DFT results

formula; functional; remark; result
TiOs on top of AlGaN₂(0001); r²SCAN with HSE06 band edges; this method failed its lab check; "electron barrier 0.72 eV; hole barrier 3.46 eV"
L12 Ni₃Si(110) deposited on trigonal Nd₂O₂S(0001); r²SCAN+rVV10; -; "shortest distance across 1.89 Å; interface dipole 1.23 eV"
SrZr₀.₂₅Ti₀.₇₅O₃/LaAl₀.₇₅Y₀.₂₅O₃ interface, strained to SrTiO₃ (001); a dielectric-dependent hybrid with spin–orbit coupling; -; "hole barrier from the first layer into the second -0.073 eV; computed first layer's gap 3.737 eV; computed second layer's gap 6.404 eV"
P63/mmc MoTe2(0001) on P63/mmc LiO(0001); r²SCAN+rVV10; -; "work of separation 0.36 J/m²; shortest distance across 2.81 Å; interface dipole 1.11 eV"
SrHfO₃/CaHfO₃ interface, strained to SrHfO₃ (001); a dielectric-dependent hybrid with spin–orbit coupling; this method failed a lab check: barrier for electrons; electron barrier from the first layer into the second 0.214 eV
YPt₃ on top of β-Ga₂O₃(2̄01); r2SCAN; -; interface energy 0.06 J/m²
HfNi₂Si₂ on top of GaN(0001̄); r2SCAN; -; interface energy 0.57 J/m²
ZrO₂(101) (tetragonal zirconia type) with an Ag(111) overlayer; r²SCAN+rVV10; -; spacing 2.47 Å
Y₃Si₅ on top of ZnO(0001̄); r²SCAN with HSE06 band edges; this method failed its lab check; "electron barrier -0.48 eV; hole barrier 2.98 eV"
monoclinic Y₂MoO₆(100) with a tetragonal BiOBr(001) overlayer; r²SCAN+rVV10 with HSE06 band edges; -; valence offset (film less substrate) -1.19 eV
HfO₂(1̄11) (baddeleyite type) with an Ag(001) overlayer; r²SCAN+rVV10; this method failed a lab check: a work of adhesion's change between two substrates; "work of separation 0.79 J/m²; work of adhesion (at most twice the metal's surface energy) 0.79 J/m²; contact angle 113 degrees"
Hf₃Sc gate on a-Al₂O₃; r2SCAN; a learned potential made the glass; "work function of the parted electrode 3.220 eV; unrelaxed work of separation 4.502 J/m²"